{"formula": "L12 NiPt3", "xc": "PBE", "remark": "not the ground state", "net moment [μB per atom]": 0.2}
{"formula": "GaAlSbAs", "sg": "R3m, No. 160", "xc": "r2SCAN+D3(BJ)", "remark": "doubtful: it includes the strain energy of another functional's geometry", "energy of formation [eV per atom]": -0.3}